ωB97M-V/SMD//B3LYP-D4 with 12 explicit outer waters and a learned potential's vibrations gives the aqueous conversion of [Ni(C3H5NO2S)(H2O)3] (octahedral, triplet, ligand bound by 1 amine N, 1 carboxyl O and 1 thiol S) to [Ni(C3H5NO2S)(H2O)4] (octahedral, triplet, ligand bound by 1 amine N and 1 thiol S) (balanced by liquid water; ligand, in any protonation state: L-cysteinate) (remark: not checked against measurements; unsure by about 10 kJ/mol) a ΔG° at 25 °C of 13.0 kJ/mol.
ωB97M-V/SMD//B3LYP-D4 with 12 explicit outer waters and a learned potential's vibrations predicts that the aqueous reaction taking the octahedral singlet complex [MgF(OH)(H2O)4] to the trigonal bipyramidal singlet complex [MgF(OH)(H2O)3] (water in the balanced reaction taken as liquid) (remark: not checked against measurements; unsure by about 10 kJ/mol) has a ΔG° at 25 °C of 19.0 kJ/mol.
r²SCAN-D4/SMD//B3LYP-D4 with no outer waters predicts that the aqueous conversion of [Mg(C6H5O7)(H2O)3]⁻ (octahedral, singlet, ligand bound by 1 alcohol OH and 2 carboxyl O, protonated at coordinated alcohol O) to [Mg(C6H5O7)(H2O)4]⁻ (octahedral, singlet, ligand bound by 1 alcohol OH and 1 carboxyl O, protonated at coordinated alcohol O) (balanced by liquid water; ligand, in any protonation state: citrate) (remark: not checked against measurements) has a ΔG° at 25 °C of 18.5 kJ/mol.
ωB97M-V/SMD//B3LYP-D4 with 12 explicit outer waters and a learned potential's vibrations predicts that the aqueous conversion of [Hg(C5H7O2)(H2O)2]⁺ (T-shaped, singlet, ligand bound by 1 C) to [Hg(C5H7O2)(H2O)3]⁺ (seesaw, singlet, ligand bound by 1 C) (balanced by liquid water; ligand, in any protonation state: acetylacetonate) (remark: not checked against measurements; unsure by about 10 kJ/mol) has a ΔG° at 25 °C of 4.0 kJ/mol.
ωB97M-V/SMD//B3LYP-D4 with 12 explicit outer waters and a learned potential's vibrations gives the aqueous conversion of [MoO2(C6H7O7)(OH)] (octahedral, singlet, ligand bound by 1 alcohol O and 2 carboxyl O, protonated at carboxyl O ×3) to [MoO(C6H6O7)(OH)2] (octahedral, singlet, ligand bound by 1 alcohol O and 2 carboxyl O, protonated at carboxyl O ×2) (balanced by liquid water; ligand, in any protonation state: citrate) (remark: not checked against measurements; unsure by about 10 kJ/mol) a ΔG° at 25 °C of 27.0 kJ/mol.
r²SCAN-D4/SMD//B3LYP-D4 with no outer waters predicts that the aqueous conversion of [Fe(C2H8N2)2(H2O)2]³⁺ (octahedral, doublet, ligand bound by 4 amine N) to [Fe(C2H8N2)(C2H9N2)(OH)(H2O)2]³⁺ (octahedral, sextet, ligand bound by 3 amine N, protonated at amine N) (balanced by liquid water; ligand, in any protonation state: ethylenediamine) (remark: not checked against measurements) has a ΔG° at 25 °C of -8.5 kJ/mol.
r²SCAN-D4/SMD//B3LYP-D4 with no outer waters gives the aqueous conversion of [Ti(C4H6NO4)(OH)3(H2O)] (distorted octahedral, singlet, ligand bound by 1 amine N and 1 carboxyl O, protonated at carboxyl O) to [Ti(C4H5NO4)(OH)2(H2O)] (octahedral, singlet, ligand bound by 1 amine N and 2 carboxyl O) (balanced by liquid water; ligand, in any protonation state: L-aspartate) (remark: not checked against measurements) a ΔG° at 25 °C of -17.0 kJ/mol.
PBE0-D3(BJ)/SMD//B3LYP-D4 with no outer waters predicts that the aqueous conversion of [Zn(NH3)2(OH)(H2O)2]⁺ (trigonal bipyramidal, singlet) to [Zn(NH3)2(OH)(H2O)]⁺ (tetrahedral, singlet) (water in the balanced reaction taken as liquid) (remark: not checked against measurements) has a ΔG° at 25 °C of -9.5 kJ/mol.
LC-ωPBE-D3(BJ)/SMD//B3LYP-D4 with no outer waters predicts that the aqueous conversion of [Co(OH)3(H2O)3] (octahedral, singlet) to [Co(OH)3(H2O)] (tetrahedral, quintet) (water in the balanced reaction taken as liquid) (remark: not checked against measurements) has a ΔG° at 25 °C of -23.4 kJ/mol.
LC-ωPBE-D3(BJ)/SMD//B3LYP-D4 with no outer waters gives the aqueous conversion of [Ce(C2H5O7P2)(OH)(H2O)5]⁻ (square antiprismatic, doublet, ligand bound by 2 phosphoryl O, protonated at alcohol O and phosphoryl O) to [Ce(C2H5O7P2)(OH)(H2O)3]⁻ (octahedral, doublet, ligand bound by 2 phosphoryl O, protonated at alcohol O and phosphoryl O) (balanced by liquid water; ligand, in any protonation state: 1-hydroxyethane-1,1-diphosphonate) (remark: not checked against measurements) a ΔG° at 25 °C of -22.6 kJ/mol.
LC-ωPBE-D3(BJ)/SMD//B3LYP-D4 with no outer waters predicts that the aqueous conversion of [ScF5(H2O)]²⁻ (octahedral, singlet) to [ScF5]²⁻ (trigonal bipyramidal, singlet) (water in the balanced reaction taken as liquid) (remark: not checked against measurements) has a ΔG° at 25 °C of -3.0 kJ/mol.
ωB97M-V/SMD//B3LYP-D4 with no outer waters predicts that the aqueous conversion of [MoO2(C6H5O2)(OH)(H2O)] (distorted octahedral, singlet, ligand bound by 1 phenolic O and 1 phenolic OH, protonated at coordinated phenolic O) to [MoO2(C6H5O2)(OH)(H2O)2] (octahedral, singlet, ligand bound by 1 phenolic O, protonated at phenolic O) (balanced by liquid water; ligand, in any protonation state: catecholate) (remark: not checked against measurements) has a ΔG° at 25 °C of 19.3 kJ/mol.
LC-ωPBE-D3(BJ)/SMD//B3LYP-D4 with no outer waters predicts that the aqueous conversion of [MoCl(OH)4(H2O)]⁻ (distorted octahedral, triplet) to [MoOCl(OH)2(H2O)]⁻ (trigonal bipyramidal, singlet) (water in the balanced reaction taken as liquid) (remark: not checked against measurements) has a ΔG° at 25 °C of 30.4 kJ/mol.
PBE0-D3(BJ)/SMD//B3LYP-D4 with no outer waters gives the aqueous conversion of [Mg(C2H4NO2)(H2O)4]⁺ (octahedral, singlet, ligand bound by 1 amine N and 1 carboxyl O) to [Mg(C2H4NO2)(H2O)3]⁺ (trigonal bipyramidal, singlet, ligand bound by 1 amine N and 1 carboxyl O) (balanced by liquid water; ligand, in any protonation state: glycinate) (remark: not checked against measurements) a ΔG° at 25 °C of 10.9 kJ/mol.
ωB97M-V/SMD//B3LYP-D4 with no outer waters predicts that the aqueous conversion of [Cu(C3H4N2)2(H2O)4]²⁺ (octahedral, doublet, ligand bound by 2 ring N, protonated at ring N ×2) to [Cu(C3H4N2)2(H2O)3]²⁺ (square pyramidal, doublet, ligand bound by 2 ring N, protonated at ring N ×2) (balanced by liquid water; ligand, in any protonation state: imidazole) (remark: not checked against measurements) has a ΔG° at 25 °C of 0.7 kJ/mol.
r²SCAN-D4/SMD//B3LYP-D4 with no outer waters gives the aqueous conversion of [Co(C3H4N2)2(H2O)4]²⁺ (octahedral, quartet, ligand bound by 2 ring N, protonated at ring N ×2) to [Co(C3H4N2)2(H2O)2]²⁺ (tetrahedral, quartet, ligand bound by 2 ring N, protonated at ring N ×2) (balanced by liquid water; ligand, in any protonation state: imidazole) (remark: not checked against measurements) a ΔG° at 25 °C of 23.8 kJ/mol.
r²SCAN-D4/SMD//B3LYP-D4 with no outer waters predicts that the aqueous conversion of [Ta(C7H5O2)(OH)4(H2O)] (distorted octahedral, singlet, ligand bound by 1 carboxyl O) to [Ta(C7H5O2)(OH)4] (octahedral, singlet, ligand bound by 2 carboxyl O) (balanced by liquid water; ligand, in any protonation state: benzoate) (remark: not checked against measurements) has a ΔG° at 25 °C of 10.2 kJ/mol.
PBE0-D3(BJ)/SMD//B3LYP-D4 with no outer waters predicts that the aqueous conversion of [NiCl(OH)(H2O)4] (octahedral, triplet) to [NiCl(OH)(H2O)3] (square pyramidal, triplet) (balanced by liquid water) (remark: not checked against measurements) has a ΔG° at 25 °C of 8.0 kJ/mol.
r²SCAN-D4/SMD//B3LYP-D4 with no outer waters predicts that the aqueous conversion of [Ti(C6H5O7)(OH)3]²⁻ (distorted octahedral, singlet, ligand bound by 1 alcohol O and 2 carboxyl O, protonated at carboxyl O) to [Ti(C6H4O7)(OH)2(H2O)]²⁻ (octahedral, singlet, ligand bound by 1 alcohol O and 2 carboxyl O) (balanced by liquid water; ligand, in any protonation state: citrate) (remark: not checked against measurements) has a ΔG° at 25 °C of 20.0 kJ/mol.
LC-ωPBE-D3(BJ)/SMD//B3LYP-D4 with no outer waters predicts that the aqueous conversion of [Ni(C2H7NO)2(H2O)2]²⁺ (octahedral, triplet, ligand bound by 2 alcohol OH and 2 amine N, protonated at coordinated alcohol O ×2) to [Ni(C2H7NO)2(H2O)3]²⁺ (octahedral, triplet, ligand bound by 2 alcohol OH and 1 amine N, protonated at coordinated alcohol O ×2) (balanced by liquid water; ligand, in any protonation state: ethanolamine) (remark: not checked against measurements) has a ΔG° at 25 °C of 38.3 kJ/mol.
LC-ωPBE-D3(BJ)/SMD//B3LYP-D4 with no outer waters predicts that the aqueous conversion of [TaO(C4H5O4)(OH)2(H2O)2] (distorted octahedral, singlet, ligand bound by 1 carboxyl O, protonated at carboxyl O) to [Ta(C4H5O4)(OH)4] (octahedral, singlet, ligand bound by 2 carboxyl O, protonated at carboxyl O) (balanced by liquid water; ligand, in any protonation state: succinate) (remark: not checked against measurements) has a ΔG° at 25 °C of 0.4 kJ/mol.
ωB97M-V/SMD//B3LYP-D4 with 12 explicit outer waters and a learned potential's vibrations predicts that the aqueous conversion of [Zn(C2H8N2)(OH)(H2O)3]⁺ (octahedral, singlet, ligand bound by 2 amine N) to [Zn(C2H8N2)(OH)(H2O)2]⁺ (trigonal bipyramidal, singlet, ligand bound by 2 amine N) (balanced by liquid water; ligand, in any protonation state: ethylenediamine) (remark: not checked against measurements; unsure by about 10 kJ/mol) has a ΔG° at 25 °C of 5.0 kJ/mol.
ωB97M-V/SMD//B3LYP-D4 with 12 explicit outer waters and a learned potential's vibrations gives the aqueous conversion of [Zr(SO3)(OH)2(H2O)4] (dodecahedral, singlet, ligand bound by 2 O) to [Zr(SO3)(OH)2(H2O)3] (pentagonal bipyramidal, singlet, ligand bound by 2 O) (balanced by liquid water; ligand, in any protonation state: sulfite) (remark: not checked against measurements; unsure by about 10 kJ/mol) a ΔG° at 25 °C of 8.0 kJ/mol.
r²SCAN-D4/SMD//B3LYP-D4 with no outer waters predicts that the aqueous conversion of [Ru(C6H5O7)(H2O)3] (octahedral, doublet, ligand bound by 1 alcohol O and 2 carboxyl O, protonated at carboxyl O) to [Ru(C6H5O7)(H2O)4] (octahedral, doublet, ligand bound by 1 alcohol O and 1 carboxyl O, protonated at carboxyl O) (balanced by liquid water; ligand, in any protonation state: citrate) (remark: not checked against measurements) has a ΔG° at 25 °C of 31.9 kJ/mol.